First-principles data

1. Tl<sub>5</sub>Cl<sub>2</sub>Br<sub>3</sub> [C2/m]: r2SCAN+rVV10 (remark: doubtful) CBM effective mass 0.32 m0
2. LiLa<sub>2</sub>AuO<sub>2</sub>Te<sub>2</sub> [P-4m2]: MVS CBM effective mass 1.55 m0
3. PbSn<sub>2</sub>S<sub>2</sub>Se [Cmc2<sub>1</sub>]: r²SCAN CBM effective mass 0.29 m0
4. AuZn<sub>2</sub>AlTe<sub>4</sub> [I-42m]: HISS CBM effective mass 0.12 m0
5. SrLiBi [I4<sub>1</sub>md]: GGA-PBEsol (remark: doubtful: the gap is so narrow that the bands may be inverted) CBM effective mass 0.07 m0
6. Cs<sub>3</sub>RbAu<sub>4</sub> [Pm-3m]: mBJ CBM effective mass 0.44 m0
7. GaBr<sub>2</sub>I [C2/m]: r2SCAN+rVV10 CBM effective mass 0.49 m0
8. Mg2Hg2ZnS5 [Cm]: BLYP+D3(BJ) CBM effective mass 0.17 m0
9. Cd<sub>2</sub>HgSeTeS [C2]: r²SCAN CBM effective mass 0.06 m0
10. Cs<sub>2</sub>Mg<sub>2</sub>Si<sub>2</sub>O<sub>7</sub> [P-31m]: LAK CBM effective mass 0.40 m0
11. LaBr<sub>2</sub>I [R-3m]: r²SCAN (remark: doubtful) CBM effective mass 8.50 m0
12. AuPS<sub>2</sub> [Pm]: r2SCAN+D4 CBM effective mass 0.35 m0
13. Au<sub>3</sub>VS<sub>3</sub>Se [R3m]: LDA+U CBM effective mass 0.59 m0
14. Cs<sub>2</sub>PdBr<sub>3</sub>Cl [Amm2]: EV93 (remark: doubtful) CBM effective mass 1.18 m0
15. SrRuZnH6 [R3m]: OFR2 CBM effective mass 0.87 m0
16. Li<sub>2</sub>InGaTe<sub>4</sub> [I-4]: GGA-PBEsol CBM effective mass 0.21 m0
17. KCd<sub>2</sub>InSe<sub>2</sub>S<sub>2</sub> [Fmm2]: GGA-PBEsol CBM effective mass 0.14 m0
18. PbMgCd<sub>2</sub>Zn<sub>2</sub>Se<sub>6</sub> [Cm]: HSE CBM effective mass 0.32 m0
19. kesterite Cu<sub>2</sub>MnGeS<sub>4</sub>: r²SCAN (remark: doubtful: two programs disagree under PBEsol) CBM effective mass 0.33 m0
20. TaIrSi [F-43m]: AM05 CBM effective mass 0.25 m0
21. CaMg2S3 [Immm]: GGA-PBEsol CBM effective mass 0.44 m0
22. Cs<sub>2</sub>SrCaCl<sub>6</sub> [Fm-3m]: DFT-LDA CBM effective mass 0.38 m0
23. Zn<sub>3</sub>WN<sub>4</sub> [I-42m]: GGA-PBEsol (remark: doubtful) CBM effective mass 0.65 m0
24. CsAuH3 [I4/mmm]: GGA-PBEsol CBM effective mass 0.34 m0